DFT results

Cu5Si2S7 (space group P1), Zn substituting for Si, 1 in 4; DFT-PBEsol; substitution energy E$_{sub}$: 0.79 eV
LaPtSn (space group P31m, trigonal), Sn-site Al, 1 of 9 replaced; DFT-HSE06; mean density of states in a window of roughly ±0.4 eV centred on E$_{F}$: 0.223 states/eV per atom
CdZn$_{4}$Se$_{4}$Te(100) surface (space group Imm2, orthorhombic), 8.2 Å thick film; DFT-HSE06; specific surface energy: 0.29 J m⁻²
Mg$_{2}$Zn$_{3}$O$_{5}$ (space group Cm, monoclinic), Zn-site Mn (site 1 of 2), 1 of 9 replaced; DFT-r2SCAN; a-axis length: 5.580 angstrom; b: 16.18 angstrom; unit cell dimension c: 3.242 angstrom; average distance from the dopant site to its 4 nearest neighbors: 2.039 angstrom; volume change per atom: 0.740 %
tetragonal tungsten trioxide (space group P4/ncc, tetragonal), W-site Rh, doped with 12.5% rhodium; TM (remark: doubtful: the moment doesn't fit the electron count, so bands are partly filled on this k-mesh); total spin magnetic moment of the cell: 1.694 μB; largest local magnetic moment (spin contribution): 0.673 μB
ScPd$_{6}$Sn$_{2}$(10-10) surface (space group P-62m, hexagonal), 12.9 Å thick film; SCAN+rVV10; electron work function: 4.76 eV
Na$_{3}$Sr$_{2}$CaSb$_{2}$Bi (space group Amm2, orthorhombic), neutral Bi-site vacancy, relative to the pure elements, supercell of 36 atoms; DFT-PBEsol (remark: doubtful); formation energy: 2.74 eV
Ag$_{2}$Cu$_{2}$Al$_{3}$ (space group R3m, rhombohedral), neutral Cu-site vacancy (next to 6 Al and 6 Cu), relative to the pure elements, supercell of 28 atoms; DFT-HSE06 (remark: doubtful: it includes the strain energy of another functional's geometry); formation energy: 0.92 eV
Pt$_{5}$Sn (space group C2/m, monoclinic), neutral Pt-site vacancy (site 3 of 3), Pt-rich environment, 36 atoms per supercell; DFT-HSE06 (remark: doubtful: it includes the strain energy of another functional's geometry); formation energy: 0.70 eV
Sc3Zn4Si2 (space group P-62m); DFT-PBEsol; bulk modulus B$_{0}$: 105 GPa
TiTa$_{4}$Mo (space group P-1, triclinic); DFT-r2SCAN; mean density of states in a window of roughly ±0.4 eV centred on E$_{F}$: 1.085 states/eV per atom
MgNiF$_{5}$ (space group C2/c, monoclinic), neutral Mg self-interstitial, supercell of 28 atoms; DFT-r2SCAN (remark: not the ground state); total spin magnetic moment of the cell: 8.003 μB; largest local magnetic moment (spin contribution): 1.965 μB